Simulation summary

Within PBEsol+DMFT at 600 K with a fixed double counting, paramagnetic, ZnPd2Ni [I4/mmm, #139] (double counting: fixed, kelvin: 600) is found to have a DMFT gap in the paramagnetic phase of 0.0 eV, a mass renormalisation factor within DMFT of 2.10, a γ_DMFT per f.u. of 17.3 mJ/(mol K²), a maximum single-axis long-lived local moment of the paramagnetic phase from DMFT of 0.60 μ_B and a highest DMFT-calculated instantaneous local moment along the quantization axis of 1.01 μ_B. V12Fe5B2 [P4/mbm] was studied in r2SCAN (remark: the magnetic order is undecided), where its largest atomic magnetic moment equals 2.55 μ_B, its magnetisation μ_0M equals 0.29 T and its magnitude of the spin polarization at the Fermi level equals 4 %.